Task: estimate the r2SCAN+rVV10 result for interstitial Br in MgHg2Cd2Te5 in I-4m2 (remark: may include the filling of a band, with the framework broken).
Answer: binding energy of one added Br atom -0.69 eV

Q: What does r2SCAN+U give for a Br interstitial defect in BaLa8CoSi6O26 in P3 (remark: with the framework broken)?
A: The binding energy of one added Br atom is -1.79 eV.

Q: What does r2SCAN give for interstitial Br in Zr4MoC5 in R-3m (remark: with one C atom pushed out of its site, with the framework broken)?
A: The binding energy of one added Br atom is -2.42 eV.